Simulation summary

O3 on the (101) surface of α-cristobalite SiO2 carrying 4.9 OCH3 groups per nm², molecularly adsorbed at 0.61 per nm² by r²SCAN+rVV10 (remark: at best metastable, as a reacted form is lower in r2SCAN+rVV10) => closest-contact distance between adsorbate O and surface O atoms not bonded to each other 2.78 Å, maximum change in O–O bond length upon adsorption 0.007 Å